Calculated properties

crystal; method; remark; result
CdTe(110)/InGaSb2(100) [zincblende (110)] stack, coincidence cell 3; r²SCAN+rVV10; this method missed its lab check; "valence band offset (CdTe relative to InGaSb2) -0.75 eV; conduction band offset (CdTe relative to InGaSb2) 0.32 eV"
cubic HfO2(110)/Dy2O3(110) stack; r²SCAN+rVV10 with HSE06 band edges; 4f levels left out; "valence band offset (HfO2 relative to Dy2O3) 0.64 eV; conduction band offset (HfO2 relative to Dy2O3) 0.58 eV"
ZnSnP2(110)/BeTe(110) stack; r²SCAN+rVV10 with HSE06 band edges; not checked against measurements; "valence band offset (ZnSnP2 relative to BeTe) -0.08 eV; conduction band offset (ZnSnP2 relative to BeTe) -0.75 eV"
AlNbO4(001)/Ta3N5(023) stack; r²SCAN+rVV10 with HSE06 band edges; -; "valence band offset (AlNbO4 relative to Ta3N5) -1.76 eV; conduction band offset (AlNbO4 relative to Ta3N5) 1.12 eV"
WS2(0001)/GeS(100) stack; r²SCAN+rVV10 with HSE06 band edges; -; "valence band offset (WS2 relative to GeS) -0.30 eV; conduction band offset (WS2 relative to GeS) -0.48 eV"
hexagonal MoTe2(0001)/MgO(100) stack; r²SCAN+rVV10 with HSE06 band edges; -; "valence band offset (MoTe2 relative to MgO) 1.22 eV; conduction band offset (MoTe2 relative to MgO) -4.26 eV"
P-62m SrP(10-10) on P21/c La2SiO5(10-1); r²SCAN+rVV10 with HSE06 band edges; -; "valence band offset (SrP relative to La2SiO5) 3.40 eV; conduction band offset (SrP relative to La2SiO5) -1.71 eV"
SrSiO3(11-1)/KAgO(110) stack; r²SCAN+rVV10 with HSE06 band edges; -; "valence band offset (SrSiO3 relative to KAgO) -2.65 eV; conduction band offset (SrSiO3 relative to KAgO) 0.84 eV"